DFT results

## ordered In0.25Al0.75Se (space group P63mc), at 4.5 GPa
r2SCAN+D3(BJ) results
computed bandgap: 1.05 eV

## Ca2BaO3 (space group Immm), lattice parameters set to BaSr2O3 values
r2SCAN results
remark: without LO-TO splitting
highest-frequency Γ mode without LO–TO splitting: 333 cm^-1

## Hg3Mg3S5Te (space group P3m1)
MACE-MPA-0 (machine-learned potential) results
formation energy from the elements: -0.75 eV atom⁻¹

## niobium hemicarbide (space group P-3m1), -3.6% [0001] uniaxial strain
r2SCAN results
avg. transverse strain εT: 0.829 %

## Ir4PtNb (space group F-43m)
PET-OMat-S (machine-learned potential) results
formation energy from the elements: 0.01 eV atom⁻¹

## half-Heusler RuZrTe, +0.8% [111] uniaxial strain
HSE06 results
computed bandgap: 1.86 eV

## In2AuPd (space group P-3m1), +3% biaxial strain in (0001), no Poisson relaxation
LDA results
remark: without LO-TO splitting
highest-frequency Γ mode without LO–TO splitting: 193 cm^-1

## La4Ba2SO7 (space group R3m), +3% equibiaxial strain in (0001)
PBEsol results
total energy per atom referenced to zero strain: 16.89 meV/atom
average of the two in-plane principal stresses (tension taken as positive): 4.169 GPa

## Ti2N2Se (space group P-3m1), on the lattice of Zr2N2Se
PBEsol results
electronic DOS in a window of about ±0.2 eV centered on the Fermi energy: 0.263 states/eV per atom

## MoTa2N3 (space group R32)
PBEsol results
wavenumber of the lowest-lying optical phonon at the Brillouin zone centre (negative if imaginary): 201.8 cm^-1

## Sn3C (space group R-3m)
r2SCAN results
formation energy from the elements: 0.58 eV atom⁻¹

## ZnCoRhTa (space group I-4m2), at 20 GPa
MACE-MPA-0 (machine-learned potential) results
wavenumber of the lowest-lying optical phonon at the Brillouin zone centre (negative if imaginary): 149.5 cm^-1

## PdV4Si5 (space group P4/mmm)
vdW-DF-C09 results
remark: doubtful: it includes the strain energy of another functional's geometry
formation energy from the elements: -0.25 eV atom⁻¹

## HgKNaTe (space group F-43m)
HSE06 results
ρ_calc: 4.992 g/cc
average nearest-neighbor distance: 3.480 Å
cell parameter a: 8.038 Å
average distance from the Na site to its 8 nearest neighbors: 3.480 Å

## ZnHgMg2Te3Se (space group Pm)
LDA results
conduction-band effective mass: 0.10 m₀

## ordered Ta0.6Nb0.4N (space group P-6m2)
r2SCAN results
V/N: 10.8 A^3/atom

## Al3Rh3Ni2PdZn3 (space group Imm2)
r2SCAN results
V/N: 12.9 A^3/atom

## Cd3MgSSe3 (space group R3m), +2% equibiaxial strain in (0001)
HSE06 results
computed minimum direct energy gap: 1.832 eV
total energy per atom referenced to zero strain: 6.126 meV/atom
average of the two in-plane principal stresses (tension taken as positive): 1.762 GPa

## In3GaNAs3 (space group P3m1)
LDA results
formation energy from the elements: -0.07 eV atom⁻¹

## BaSrLa4Zn2O10 (space group I422)
r2SCAN results
formation energy from the elements: -3.06 eV atom⁻¹

## InAlPSb (space group R3m)
vdW-DF-C09 results
electronic DOS in a window of about ±0.2 eV centered on the Fermi energy: 0.051 states/eV per atom

## Zn2Ru2YC (space group P4/mmm)
PBEsol results
K0: 177 GPa

## Pd3Si2 (space group P-3m1)
SCAN results
electronic DOS in a window of about ±0.2 eV centered on the Fermi energy: 0.460 states/eV per atom

## Cu2ZnSnSe3Te (space group Cm)
r2SCAN+SOC results
computed bandgap: 0.00 eV

## AlCo7 (space group Fm-3m), -0.75% [001] uniaxial strain
PBEsol results
net spin moment: 1.20 μB per atom

## Ag2GeS2Te (space group Imm2)
r2SCAN results
remark: without LO-TO splitting
highest-frequency Γ mode without LO–TO splitting: 393 cm^-1

## PbCs2Br4 (space group C2/m), +2% equibiaxial strain in (010)
PET-OMat-S (machine-learned potential) results
V/N: 43.6 A^3/atom

## Co2MnGe (space group Fm-3m), at 10 GPa
AM05 results
V/N: 10.8 A^3/atom

## ordered ScSb0.2As0.8 (space group Immm)
HSE06 results
V/N: 21.4 A^3/atom

## TiTaAgAl (space group Pmmm)
r2SCAN results
electronic DOS in a window of about ±0.2 eV centered on the Fermi energy: 0.731 states/eV per atom
average vF: 3.936 10⁵ m/s
orientationally averaged unscreened plasma frequency: 4.564 eV
ρ × λ (directional average): 11.23 10⁻¹⁶ Ω m²

## KH2N (space group Cm)
HISS+SOC results
frequency of the highest optical mode at Γ in the computed cell: 3593 cm^-1

## zirconium(IV) oxide (space group C2/m)
HSE06 results
computed bandgap: 6.03 eV
experiment: ZrO2 (phase not stated): band gap 5.8 eV (gate oxide)